DFT results

| Compound | Case | Theory | Remark | Shortest W-Si distance from the solute [Å] | Shortest W-Ta distance from the solute [Å] | Shortest W-Co distance from the solute [Å] | Bader charge of the W solute [e] | Voronoi volume of the W solute [Å³] |
|---|---|---|---|---|---|---|---|---|
| W substituting for Co at the coincidence interface of Si-terminated CoSi2(111) with Ta-terminated WC-type TaN(0001) | most stable site, one solute atom per 0.86 nm², matched at 7:12 surface cells, rotated by 10.9°, TaN strained by -2.2% and -2.2% | r2SCAN meta-GGA | an idealized interface, with no sites tried inside the TaN | 2.46 | 2.74 | 3.20 | -0.01 | 14.8 |